When the ZnMgSe (Zn fraction 0.6875)/ZnSeTe (Te fraction 0.3125) interface, strained to GaAs (001) is calculated with HSE06+SOC, the electron barrier from the first layer into the second is 0.060 eV, the hole barrier from the first layer into the second is -0.817 eV, the computed first layer's gap is 2.591 eV and the computed second layer's gap is 1.835 eV.
We ran r2SCAN+rVV10 on tetragonal TiAl3(001) on an orthorhombic BaSiN2(010) substrate and found that its shortest distance across is 3.62 Å and its interface dipole is 2.53 eV.